Q: What does HSE06+D3 give for Pb7BeTi12O32 (space group Cm)?
A: The theoretical VBM–CBM gap is 2.89 eV.

Task: estimate the DFT (r2SCAN) result for Zr2Ti3Ge4 (space group Pnma).
Answer: magnetization M 0.00 μ_B/atom

Task: estimate the r2SCAN+rVV10 result for Pd3InSnSe2 (space group R-3m).
Answer: formation enthalpy -0.46 eV per atom

Task: estimate the r2SCAN+rVV10 result for hieratite (K2SiF6).
Answer: conduction-band effective mass 0.56 m_0

Q: What does hybrid DFT (HSE06) give for TcRb3N3 (space group #14)?
A: The theoretical E_g^dir is 2.31 eV.

Task: estimate the r2SCAN+rVV10 result for the (110) surface of MnSeO3 (space group Pnma).
Answer: surface energy per unit area 0.63 J m-2

Task: estimate the hybrid DFT (HSE06) result for MgAl2SiN4 (space group Pmn21).
Answer: magnetization M 0.00 μ_B/atom

Q: What does DD-RSH-CAM with spin-orbit coupling give for CdAg2SiTeS3 (space group #8)?
A: The theoretical VBM–CBM gap is 1.83 eV.

Task: estimate the the study of a defect (r2SCAN+rVV10, against HSE06's band edges) result for Cl on S's site in Sb3AsS6 (space group Pmc21).
Answer: defect formation energy E_f (E_F at midgap, most favorable chemical potentials) -0.15 eV

Task: estimate the r2SCAN, against HSE06's band edges result for the point defect H_i in double perovskite YBa2SbO6.
Answer: donor level below the CBM 1.70 eV, depth ΔE of the deepest defect level from the closer of E_c and E_v 1.70 eV, acceptor level position above E_v 4.03 eV and ΔE_form(H_i, q = +1, E_F = E_VBM) for a H2 gas reservoir -1.34 eV

Task: estimate the DFT (r2SCAN) result for orthorhombic CrSmO3.
Answer: density 7.37 g/cm3 and formation energy ΔE_cp relative to the most competing phases -99 meV/atom
As measured, CrSmO3 (Pnma) has a density of 7.352 g/cm³ (perovskite, from unit-cell volume).

Task: estimate the DFT (r2SCAN) result for B2 RuHf (species: O2).
Answer: energy released on O2 uptake 9.68 eV per molecule and gravimetric O2 uptake in the first step 11.4 %

Q: What does r2SCAN+rVV10 give for Ta4InBi3O16 (space group #1)?
A: The magnetization M is 0.00 μ_B/atom.

Q: What does DFT (r2SCAN) give for the NiNa2F4 (110) surface (space group #55)?
A: The surface energy per unit area is 0.67 J m-2.

Q: What does hybrid DFT (HSE06) give for Sc2MgO4 (space group #227)?
A: The theoretical VBM–CBM gap is 5.72 eV.

Task: estimate the r2SCAN+rVV10 result for Y2PbO2 (space group #139).
Answer: modulus of elasticity in shear 36 GPa and elastic modulus 91 GPa